Formula & Case & Method & Remark & E$_k$(slab) after 18.2 fs [eV] & E$_k$(slab) after 22.2 fs [eV] & E$_k$(slab) after 28.8 fs [eV] & E$_k$(slab) after 38.3 fs [eV] & E$_k$(slab) after 44.7 fs [eV] & E$_k$(slab) after 50.6 fs [eV] \\
\hline
clean W(100) surface & one impact of a neutral 15 eV He atom, incidence: normal, impact parameters: 1.21 Å and 1.58 Å (two first-layer W atoms), slab temperature: 0 K, depth origin: topmost host atom, positive downward & r2SCAN molecular dynamics & one trajectory, not a mean & 0.80 & 1.41 & 2.44 & 3.44 & 3.19 & 2.79 \\